With r²SCAN+rVV10, we obtain for Cu2GeTe4 in I-42m a reflectance at a wavelength of 450 nm of 28 %, a reflectance at a wavelength of 550 nm of 20 %, a reflectance at a wavelength of 633 nm of 26 % and a reflectance at a wavelength of 650 nm of 27 %.
With r²SCAN, we obtain for orthorhombic B2 Rh5 Zn1 in Immm a reflectance at a wavelength of 450 nm of 58 %, a reflectance at a wavelength of 550 nm of 61 %, a reflectance at a wavelength of 633 nm of 63 % and a reflectance at a wavelength of 650 nm of 62 %.
Calculations on trigonal Ba2 In1 Sn6 in P-3m1 with r²SCAN yield a reflectance at a wavelength of 450 nm of 59 %, a reflectance at a wavelength of 550 nm of 60 %, a reflectance at a wavelength of 633 nm of 59 % and a reflectance at a wavelength of 650 nm of 60 %.
Calculations on BaMgAu4Ga2 in R-3m with r²SCAN yield a reflectance at a wavelength of 450 nm of 65 %, a reflectance at a wavelength of 550 nm of 62 %, a reflectance at a wavelength of 633 nm of 69 % and a reflectance at a wavelength of 650 nm of 70 %.
With r²SCAN, we obtain for tetragonal La1 Sn1 Yb1 in I4/mmm a reflectance at a wavelength of 450 nm of 47 %, a reflectance at a wavelength of 550 nm of 47 %, a reflectance at a wavelength of 633 nm of 51 % and a reflectance at a wavelength of 650 nm of 51 %.
Calculations on Y2Pt3AgGa4 in P-4m2 with r²SCAN yield a reflectance at a wavelength of 450 nm of 48 %, a reflectance at a wavelength of 550 nm of 54 %, a reflectance at a wavelength of 633 nm of 63 % and a reflectance at a wavelength of 650 nm of 64 %.
Calculations on monoclinic Ga1 Sc2 Si1 in P2_1/m with r²SCAN yield a reflectance at a wavelength of 450 nm of 44 %, a reflectance at a wavelength of 550 nm of 46 %, a reflectance at a wavelength of 633 nm of 42 % and a reflectance at a wavelength of 650 nm of 41 %.
With r²SCAN, we obtain for Nb2Ru3Ga in P4/mmm a reflectance at a wavelength of 450 nm of 56 %, a reflectance at a wavelength of 550 nm of 56 %, a reflectance at a wavelength of 633 nm of 55 % and a reflectance at a wavelength of 650 nm of 55 %.